Relaxed structures from a DFT study of a free-standing (111) film of 5 cation layers cut from polar orthorhombic (Pca21) Hf0.5Zr0.5O2; polar axis c, Hf and Zr in alternate planes, with 1 × (O added as a peroxide) on each face per 45 Å² cell

They can include metastable forms, forms that only their symmetry keeps from distorting, and reference structures, such as a clean host or a free molecule. Many lattices were held, and may come from another functional. Learned potentials proposed many of the starting structures, and made any amorphous part.

A film (10 Hf, 42 O and 10 Zr atoms), relaxed in r2SCAN+rVV10:
62
Lattice="7.1419 0 0 3.5415 6.3552 0 0 0 28.7" pbc="T T F"
O 5.646 0.153 6.975
O 8.608 5.165 7.068
O 4.83 6.309 7.389
O 3.516 2.573 7.511
O 7.028 2.558 7.908
Zr 3.384 5.091 8.109
Zr 1.836 1.648 8.248
Hf 5.156 1.749 8.395
Hf 7.177 4.57 8.585
O 3.599 0.271 8.928
O 5.176 4.167 8.966
O 8.996 3.767 9.188
O 6.458 0.148 9.456
O 1.612 1.416 10.284
O 4.65 2.071 10.32
O 7.151 4.598 10.64
Zr 3.502 0.46 11.153
Hf 8.834 3.345 11.32
Zr 5.317 3.732 11.304
O 3.371 4.522 11.286
Hf 7.158 0.273 11.434
O 6.968 2.299 11.92
O 5.41 5.802 12.014
O 5.195 0.119 12.111
O 2.919 2.074 12.404
O 8.254 4.063 13.183
O 5.133 3.498 13.312
O 7.216 0.24 13.606
Zr 7.04 2.487 14.131
O 3.374 0.152 14.225
Zr 8.907 5.708 14.243
Hf 5.222 5.395 14.312
Hf 3.575 2.277 14.397
O 3.362 4.297 14.933
O 5.413 1.457 14.95
O 1.612 2.097 15.048
O 6.516 4.102 15.361
O 4.695 6.025 16.177
O 8.712 5.539 16.29
O 3.616 2.251 16.567
O 6.942 2.16 17.13
Zr 3.449 4.496 17.144
Zr 1.777 1.35 17.166
Hf 5.229 1.08 17.286
Hf 7.102 4.311 17.357
O 8.928 3.468 17.91
O 6.913 6.311 17.884
O 5.176 4.052 18.03
O 10.14 6.172 18.314
O 4.713 1.68 19.145
O 1.639 1.233 19.207
O 7.186 4.328 19.562
O 3.294 4.17 19.978
Zr 3.503 0.135 20.126
Hf 8.734 3.057 20.068
Zr 5.25 3.422 20.224
Hf 7.055 0.036 20.287
O 7.002 2.078 20.831
O 5.266 5.559 20.856
O 8.76 6.006 20.981
O 2.952 1.893 21.319
O 4.255 2.416 21.725

A film (10 Hf, 42 O and 10 Zr atoms), relaxed in r2SCAN+rVV10:
62
Lattice="7.1419 0 0 3.5415 6.3552 0 0 0 28.9" pbc="T T F"
O 8.029 5.22 7.009
O 9.212 5.901 7.57
O 5.229 5.724 7.914
O 3.477 2.257 7.983
O 7.103 2.278 8.006
Zr 1.715 1.317 8.55
Hf 7.016 4.521 8.638
Hf 5.284 1.415 8.69
Zr 3.53 4.581 8.726
O 5.276 3.547 9.23
O 8.846 3.813 9.302
O 3.733 0.068 9.449
O 6.982 0.144 9.535
O 1.793 1.533 10.591
O 5.295 1.556 10.75
O 3.543 4.34 10.917
O 7.041 4.352 10.955
Zr 3.547 0.285 11.534
Hf 8.86 3.441 11.48
Hf 7.096 0.308 11.565
Zr 5.297 3.452 11.551
O 8.889 5.736 12.113
O 5.267 5.811 12.15
O 3.47 2.209 12.412
O 7.169 2.194 12.376
O 5.332 3.65 13.598
O 8.862 3.649 13.583
O 3.542 0.028 13.844
O 7.104 0.088 13.888
Zr 8.868 5.523 14.439
Hf 5.288 5.553 14.446
Hf 3.522 2.41 14.462
Zr 7.118 2.374 14.482
O 1.785 1.493 15.039
O 5.281 1.519 15.045
O 3.533 4.274 15.307
O 7.097 4.288 15.348
O 5.263 5.724 16.512
O 8.94 5.731 16.539
O 7.101 2.081 16.74
O 3.538 2.206 16.812
Hf 5.303 1.282 17.333
Zr 1.759 1.281 17.402
Zr 3.522 4.471 17.428
Hf 7.099 4.508 17.375
O 5.385 3.568 17.977
O 8.807 3.578 17.98
O 3.542 0.03 18.168
O 0.042 0.037 18.341
O 5.244 1.43 19.378
O 1.951 1.502 19.478
O 3.525 4.062 19.588
O 7.073 4.399 19.691
Zr 5.348 3.342 20.186
Zr 3.529 0.163 20.252
Hf 7.116 0.288 20.35
Hf 8.824 3.424 20.276
O 8.944 5.642 20.893
O 5.236 5.674 20.934
O 7.071 2.215 21.003
O 3.929 2.043 21.374
O 2.724 2.714 21.891
